{"compound": "KSc2NbS4", "space_group": "P2/c", "method": "r2SCAN", "largest atom-resolved magnetic moment [Bohr magnetons]": 1.03, "magnetic polarization J [T]": 0.00, "spin polarization ratio at the Fermi energy (absolute value) [%]": 0.00, "energy advantage of parallel spin alignment over the best alternative arrangement [meV per magnetic atom]": -143}
{"compound": "TiV9O25", "space_group": "P-1", "method": "HSE06", "remark": "the magnetic order is undecided", "largest atom-resolved magnetic moment [Bohr magnetons]": 0.75, "magnetic polarization J [T]": 0.02, "energy advantage of parallel spin alignment over the best alternative arrangement [meV per magnetic atom]": 0.0}
{"compound": "Ca4Ni4MoO3(PO4)(P2O7)3", "space_group": "P1", "method": "r²SCAN+U", "largest atom-resolved magnetic moment [Bohr magnetons]": 1.75, "magnetic polarization J [T]": 0.02, "energy advantage of parallel spin alignment over the best alternative arrangement [meV per magnetic atom]": -21}
{"compound": "Ra2CeOsO6", "space_group": "Fm-3m", "method": "r2SCAN", "largest atom-resolved magnetic moment [Bohr magnetons]": 0.99, "magnetic polarization J [T]": 0.00, "energy advantage of parallel spin alignment over the best alternative arrangement [meV per magnetic atom]": -18}